Calculated properties

A sheet of CdHgPCl in R3m (1 layer) was studied in PBE+D3(BJ), where its formation energy equals -0.19 eV per atom.
Within PBE, neutral Li in an interstitial position in ordered Hf0.25Ti0.75O2 in P2 (supercell of 24 atoms) (remark: doubtful) is found to have a net spin moment of the cell of 1.001 μB and a largest spin moment on one atom of 0.246 μB.
TiNbGe4 in C2 was studied in PBE, where its lattice constant a equals 3.711 Å, its lattice constant b equals 14.39 Å and its lattice constant c equals 3.749 Å.
A thin (100)-oriented layer of BaIn4 (thickness ≈ 7 Å, Mg substituted for the outermost In) was studied in r2SCAN+rVV10 (remark: doubtful), where its density of states within about 0.2 eV of the Fermi level equals 0.655 states/eV per atom.